Calculations on Au2Pd3Sn2 [No. 12] with PET-OMAD-S (machine-learned potential) yield a lowest q = 0 optical phonon frequency ν_opt (minus sign if imaginary) of 51.33 cm^-1.

Calculations on CaAg2Se2 [No. 164] with PET-OMat-S (machine-learned potential) yield a lowest q = 0 optical phonon frequency ν_opt (minus sign if imaginary) of 58.67 cm^-1.

Calculations on CrTiZrN3 [No. 107] with PET-OMat-S (machine-learned potential) yield a lowest q = 0 optical phonon frequency ν_opt (minus sign if imaginary) of 128.0 cm^-1.

Calculations on Sc3HfCu2 [No. 99] with SevenNet-l3i5 (machine-learned potential) yield a lowest q = 0 optical phonon frequency ν_opt (minus sign if imaginary) of 59.99 cm^-1.

With PBEsol, we obtain for BaSrSi [No. 216] a lowest q = 0 optical phonon frequency ν_opt (minus sign if imaginary) of 96.99 cm^-1.

Calculations on NiAuSn3 [No. 14] with PBEsol yield a lowest q = 0 optical phonon frequency ν_opt (minus sign if imaginary) of 36.65 cm^-1.

With PET-MAD-S 1.6 (machine-learned potential), we obtain for Zr3S [Cmcm] a lowest q = 0 optical phonon frequency ν_opt (minus sign if imaginary) of 101.6 cm^-1.

With PBEsol, we obtain for ZrCo2P2 [No. 139] a lowest q = 0 optical phonon frequency ν_opt (minus sign if imaginary) of 155.4 cm^-1.